* YCoSn in Pnma, no. 62: DFT (LDA) average DOS within approximately ±0.4 eV of the Fermi level 0.809 states/eV per atom
* SnSi₈C(010) surface in Cm, no. 8, 3.7 Å film: SCAN (remark: doubtful: it includes the strain energy of another functional's geometry) surface energy per unit area 1.0 J m-2
* HfTaCN(112̄0) surface in R3̄m, no. 166, 7.9 Å film: DFT (PBEsol) average DOS within approximately ±0.2 eV of the Fermi level 0.504 states/eV per atom
* Nb4Ni3PtSi8 in I-42m: PET-OMat-S (machine-learned potential) vt (polycrystal) 3.374 km/s, ΘD (elastic) 460.9 K
* SnSiGe₂ in Pmc2₁, no. 26, neutral Ge-on-Si antisite defect, 32-atom cell: optPBE-vdW calculated HOMO-LUMO energy gap ΔEHL 0.034 eV
* TaSn₃S₄Se₄ in P2/m, no. 10, Br atom occupying a Se lattice site (next to 3 Sn), 1 in 8: HSE06+D3(BJ) ΔE_sub -0.1 eV
* Hf2Ta3VC6 in C2/m, neutral C vacancy (next to 3 Hf and 3 Ta), 36-atom cell: DFT (r2SCAN) average DOS within approximately ±0.4 eV of the Fermi level 0.306 states/eV per atom
* SrPb2Ti3O9 in Pm, neutral O vacancy (site 6 of 9), 30-atom cell, from the pure elements: hybrid DFT (HSE06) (remark: doubtful: it includes the strain energy of another functional's geometry) E_form 5.2 eV